| compound | system | theory | remark | new N-H bond length in the product [Å] |
|---|---|---|---|---|
| amorphous Si3N4 with NH2 and NH surface densities of 4.3 and 4.3 nm⁻² | etch step (*N)Si(OH)3 + H2O(g) + H2O(g) → *NH + H2O(g) + Si(OH)4(g) (H2O breaking the last Si-N back bond, with a second H2O as the proton's relay; once the site has reacted with 2 H2O), reaction site: Si, initial bonds to O: 1.62, 1.64 and 1.64 Å, to N: 1.75 Å, bond broken: 1.75 Å, cell area: 1.16 nm² | r2SCAN+rVV10 | its edge-sharing tetrahedra may be unusually reactive; one patch of a glass that a learned potential made; one site of one small amorphous model; the surface is metastable, as it has a lower form | 1.02 |